Relaxed structures from a DFT study of Cr on Ga's site in GaP (F-43m)

They can include metastable forms, forms that only their symmetry keeps from distorting, and reference structures, such as a clean host or a free molecule. Many lattices were held, and may come from another functional. Learned potentials proposed many of the starting structures, and made any amorphous part.

A supercell with the defect (1 Cr, 107 Ga and 108 P atoms, net moment 3 μB), relaxed in HSE06:
216
Lattice="0 0 16.3558 0 16.3559 0 -16.3559 0 0" pbc="T T T"
Ga -8.178 2.726 0
Ga -10.91 5.445 -0.001
Ga -5.467 5.467 -0.001
Ga -13.629 8.176 0.001
Ga -8.181 8.181 0.001
Ga -2.726 8.178 0
Ga -16.351 10.902 0.004
Ga -10.897 10.898 0.005
Ga -5.445 10.91 -0.001
Ga -13.609 13.608 0.018
Ga -8.176 13.63 0.001
Ga -10.903 16.351 0.004
P -14.994 1.298 1.36
P -9.54 1.362 1.363
P -4.083 1.366 1.355
P -12.279 4.076 1.36
P -6.814 4.089 1.362
P -1.366 4.085 1.356
P -14.994 6.813 1.362
P -9.543 6.809 1.362
P -4.09 6.815 1.362
P -12.262 9.534 1.365
P -6.81 9.543 1.362
P -1.362 9.539 1.364
P -14.982 12.252 1.373
P -9.535 12.263 1.365
P -4.076 12.278 1.361
P -12.253 14.982 1.373
P -6.812 14.994 1.362
P -1.296 14.989 1.365
Ga -8.176 -0.001 2.726
Ga -2.704 0.002 2.706
Ga -10.906 2.721 2.725
Ga -5.448 2.724 2.723
Ga -0.003 2.705 2.706
Ga -13.633 5.447 2.723
Ga -8.178 5.449 2.726
Ga -2.724 5.449 2.723
Ga -10.902 8.172 2.728
Ga -5.45 8.178 2.726
Ga 0.001 8.176 2.727
Ga -13.622 10.892 2.734
Ga -8.172 10.902 2.728
Ga -2.721 10.906 2.726
Ga -16.338 13.611 2.743
Ga -10.893 13.623 2.733
Ga -5.447 13.633 2.724
Ga -13.616 16.339 2.739
P -12.261 1.357 4.094
P -6.813 1.363 4.087
P -1.36 1.36 4.089
P -14.996 4.075 4.077
P -9.543 4.087 4.087
P -4.088 4.088 4.087
P -12.268 6.809 4.088
P -6.815 6.815 4.087
P -1.363 6.813 4.087
P -14.991 9.535 4.094
P -9.539 9.539 4.089
P -4.087 9.543 4.087
P -12.262 12.262 4.094
P -6.809 12.268 4.088
P -1.358 12.259 4.097
P -14.983 14.983 4.101
P -9.535 14.991 4.093
P -4.075 14.996 4.077
Ga -5.444 0.001 5.445
Ga -13.631 2.721 5.449
Ga -8.179 2.724 5.45
Ga -2.725 2.724 5.45
Ga -0.001 5.444 5.445
Ga -5.452 5.452 5.448
Ga -2.721 13.631 5.45
Ga -10.905 5.449 5.452
Ga -13.628 8.172 5.455
Ga -8.177 8.176 5.452
Ga -2.725 8.179 5.45
Ga -16.351 10.899 5.457
Ga -10.9 10.9 5.456
Ga -5.449 10.905 5.452
Ga -13.623 13.623 5.462
Ga -8.172 13.628 5.454
Ga -16.352 16.352 5.452
Ga -10.9 16.351 5.456
P -14.993 1.361 6.816
P -9.542 1.363 6.814
P -4.088 1.363 6.813
P -12.27 4.086 6.812
P -6.817 4.09 6.811
P -1.363 4.088 6.813
P -14.994 6.809 6.813
P -9.542 6.814 6.814
P -4.09 6.817 6.811
P -12.267 9.539 6.817
P -6.814 9.542 6.814
P -1.363 9.541 6.815
P -14.991 12.263 6.821
P -9.539 12.267 6.817
P -4.087 12.27 6.813
P -12.263 14.991 6.821
P -6.809 14.994 6.813
P -1.361 14.993 6.816
Ga -13.63 -0.001 8.18
Ga -8.181 -0.001 8.174
Ga -2.726 0 8.178
Ga -10.907 2.724 8.177
Ga -5.455 2.727 8.172
Ga 0 2.726 8.178
Ga -13.631 5.448 8.178
Ga -8.18 5.452 8.176
Ga -2.727 5.455 8.172
Ga -10.904 8.176 8.179
Ga -5.452 8.18 8.176
Ga 0.001 8.181 8.175
Ga -13.628 10.902 8.183
Ga -8.176 10.904 8.179
Ga -2.724 10.907 8.178
Ga -10.902 13.628 8.183
Ga -5.449 13.631 8.178
Ga 0.001 13.63 8.18
P -12.269 1.363 9.543
P -6.823 1.366 9.532
P -1.364 1.365 9.541
P -14.994 4.088 9.542
P -9.546 4.09 9.538
P -4.094 4.094 9.533
P -12.269 6.814 9.54
P -6.818 6.818 9.538
P -1.366 6.824 9.532
P -14.994 9.543 9.546
P -9.542 9.542 9.541
P -4.09 9.546 9.539
P -12.268 12.268 9.546
P -6.814 12.269 9.541
P -1.363 12.27 9.544
P -14.994 14.995 9.544
P -9.543 14.994 9.546
P -4.088 14.994 9.542
Ga -10.911 0.001 10.911
Ga -5.465 0.002 10.891
Ga -0.002 0.002 10.907
Ga -13.634 2.723 10.909
Ga -8.183 2.727 10.9
Ga -2.732 2.732 10.896
Ga -10.908 5.451 10.904
Ga -5.455 5.455 10.9
Ga -0.002 5.466 10.89
Ga -13.63 8.178 10.906
Ga -8.179 8.18 10.904
Ga -2.727 8.184 10.9
Ga -10.904 10.904 10.906
Ga -5.451 10.908 10.904
Ga -0.001 10.91 10.911
Ga -13.632 13.632 10.909
Ga -8.177 13.631 10.906
Ga -2.723 13.634 10.909
P -4.112 1.373 12.244
P -1.373 4.114 12.242
P -15.001 1.365 12.275
P -9.542 1.363 12.268
P -12.269 4.088 12.269
P -6.823 4.094 12.261
P -14.994 6.814 12.267
P -9.545 6.817 12.265
P -4.095 6.824 12.261
P -12.269 9.543 12.268
P -6.817 9.546 12.265
P -1.363 9.543 12.268
P -14.995 12.278 12.28
P -9.542 12.269 12.269
P -4.087 12.269 12.269
P -12.278 14.995 12.28
P -6.814 14.994 12.267
P -1.364 15.001 12.275
Ga -8.178 0 13.63
Ga -2.751 0.02 13.606
Ga -10.906 2.725 13.631
Ga -5.461 2.733 13.623
Ga -0.019 2.755 13.603
Ga -13.633 5.449 13.632
Ga -8.184 5.455 13.629
Ga -2.733 5.461 13.623
Ga -10.906 8.178 13.631
Ga -5.455 8.184 13.629
Ga 0 8.178 13.63
Ga -13.63 10.905 13.634
Ga -8.178 10.907 13.631
Ga -2.725 10.905 13.631
Ga -10.905 13.63 13.634
Ga -5.448 13.634 13.633
Ga -13.648 0 13.652
Ga 0 13.647 13.652
P -1.426 1.431 14.936
P -12.266 1.36 14.996
P -6.815 1.365 14.991
P -15.001 4.085 14.99
P -9.543 4.088 14.993
P -4.116 4.116 14.982
P -12.269 6.813 14.993
P -6.825 6.824 14.989
P -1.365 6.816 14.991
P -14.992 9.539 14.994
P -9.54 9.541 14.992
P -4.088 9.542 14.993
P -12.256 12.256 14.997
P -6.812 12.269 14.993
P -1.359 12.265 14.996
P -9.539 14.992 14.994
P -4.082 15.001 14.991
P -14.985 14.984 15.061
Cr -0.051 0.046 16.299
Ga -2.757 2.758 16.338
Ga -5.45 0.003 16.354
Ga -13.648 2.706 16.353
Ga -0.003 5.451 16.354
Ga -2.706 13.647 16.354
